First-principles data

compound; symmetry; system; functional; result
V2Pd3Pt4; C2/m; -; DFT (r2SCAN); "plasma frequency ωp 2.68 eV; rms band velocity at the Fermi level 2.18 ×10⁵ m/s; interconnect figure of merit ρλ 16.6 ×10⁻¹⁶ Ω m²; minimum plasma energy ħω_p 2.25 eV; plasma frequency along the direction where it is highest 3.33 eV; figure of merit ρλ along the optimal transport axis 11.1 ×10⁻¹⁶ Ω m²"
InGa2CrSe6; C2/c; -; DFT (r2SCAN); "shortest Ga–Se bond length 2.38 Å; shortest Cr–Se bond length 2.56 Å; shortest In–Se bond length 2.70 Å"
YCuGa; Pnma, #62; -; DFT (r2SCAN); "absorption cross section per particle volume (C_abs/V) for a small sphere immersed in water, 400 to 700 nm 23 μm²/μm³; absorption cross section per particle volume (C_abs/V) for a small sphere immersed in water, 700 to 1350 nm 6.0 μm²/μm³"
Sm₂MgGe₂; P4/mbm, #127; -; DFT (r2SCAN); "ε″ (interband, 0.5 eV) 15; ε″ (interband, 0.75 eV) 19; ε″ (interband, 1 eV) 15; ε″ (interband, 1.25 eV) 14; ε″ (interband, 1.5 eV) 17; ε″ (interband, 2 eV) 18"
Li2CdZrSe4; P2/m; -; DFT (r2SCAN); me* 0.54 m_0
Sr₃Rh₂Sn₇; Cmmm, #65; -; DFT (r2SCAN); "shortest Rh–Sn bond length 2.60 Å; shortest Sr–Sn bond length 3.36 Å"
ordered VMnFeGe₀.₅Si₀.₅; P-4m2, #115; 57Fe Mössbauer spectrum; DFT (r2SCAN); "δIS (Fe, rel. to α-Fe) 0.11 mm/s; Mössbauer quadrupole splitting of iron -0.03 mm/s; iron electric field gradient (Vzz) -0.187 ×10²¹ V/m²; ηQ(Fe) 0.46"
Sc₂Mg₂AgAu₂Zn; P-4m2, #115; -; DFT (r2SCAN); "perceptual lightness L* 75; a* value 4; colour coordinate b* 14; CIELAB chroma C* 14"
SrAg5Ga2; Immm; -; DFT (r2SCAN); "reflectance at a wavelength of 450 nm 64 %; reflectance at a wavelength of 550 nm 77 %; reflectance at a wavelength of 633 nm 77 %; reflectance at a wavelength of 650 nm 77 %"
dihafnium sulfide (Hf₂S); P-3m1, #164; -; DFT (r2SCAN); "Hf 5d electron count per atom (filled states) 3.0; barycentre of the filled part of the Hf 5d band referenced to the Fermi energy -2.68 eV; S 3p electron count per atom (filled states) 4.5; barycentre of the filled part of the S 3p band referenced to the Fermi energy -6.28 eV"
CsNa₂Bi; Pmmn, #59; -; r2SCAN+rVV10; "electron density-of-states effective mass 0.11 m_0; effective conduction band density of states (300 K) 8.8e+17 cm^-3; ΔE to next CB 0.84 eV; effective hole mass 0.82 m_0; hole density-of-states effective mass 2.5 m_0; valence-band effective DOS at 300 K 9.7e+19 cm^-3"
K₃ZnNi₂F₉; P-3m1, #164; -; hybrid DFT (HSE06); max abs(m) in Ni atomic spheres 1.75 Bohr magnetons
Y₁₀Ga₃Bi₃; P-62m, #189; -; DFT (r2SCAN); "elastic stiffness C11 135 GPa; elastic stiffness C12 43.1 GPa; elastic stiffness C13 29.9 GPa; elastic stiffness C33 102 GPa; elastic stiffness C44 39.4 GPa"
Ba₂Al₂Sn₅; P4/mmm, #123; -; DFT (r2SCAN); heat of formation -0.33 eV atom⁻¹
CsKSnTeSe2; P-1; -; r2SCAN+rVV10; calculated SOC-corrected minimum direct gap 1.78 eV
La2GaP; Cmcm; -; r2SCAN+rVV10; "barycentre of the filled part of the Ga 4p band referenced to the Fermi energy -1.40 eV; P 3p electron count per atom (filled states) 3.8; barycentre of the filled part of the P 3p band referenced to the Fermi energy -2.34 eV"
SrIr₂Ga₃; Cmcm, #63; -; DFT (r2SCAN); "bare Drude plasma energy 3.56 eV; minimum unscreened ħω_p over polarizations 3.37 eV; lowest plasmon energy 14.50 eV; plasmonic FOM (−Re ε/Im ε) at 633 nm 0.57; absorptance averaged over the solar spectrum in the opaque limit 41 %; T_vis of a 10 nm film 40 %"
Ba2Pt5Ga4; Fmmm; -; DFT (r2SCAN); "reflectance at a wavelength of 450 nm 44 %; reflectance at a wavelength of 550 nm 56 %; reflectance at a wavelength of 633 nm 60 %; reflectance at a wavelength of 650 nm 60 %"
Fe(NH₃)₂C₂O₄; C2/c, #15; -; hybrid DFT (HSE06); calculated band gap Eg 2.71 eV
Ag₂ZnAlS₄; I-4, #82; -; DFT (r2SCAN); "ε″ (interband, 0.5 eV) 15; ε″ (interband, 0.75 eV) 4.5; ε″ (interband, 1 eV) 4.5; ε″ (interband, 1.25 eV) 3.4; ε″ (interband, 1.5 eV) 1.8; ε″ (interband, 2 eV) 1.1"
La₃Bi₂Te; Immm, #71; -; r2SCAN+rVV10; "ε″ (interband, 3 eV) 10; ε″ (interband, 5 eV) 10"
ZrMnAl2; Cmcm; -; DFT (r2SCAN); "ε″ (interband, 3 eV) 13; ε″ (interband, 5 eV) 11"
Sc₃Cu₃Bi₄; I-43d, #220; -; hybrid DFT (HSE06); "calculated smallest direct band-gap energy Eg,dir 0.70 eV; calculated band-gap energy (incl. SOC) 0.35 eV; calculated SOC-corrected minimum direct gap 0.46 eV"
SrPd₇Sn₂P₂; C2/m, #12; -; DFT (r2SCAN); "real part of the dielectric function at 633 nm -1.0; imaginary dielectric function ε2(633 nm) 13"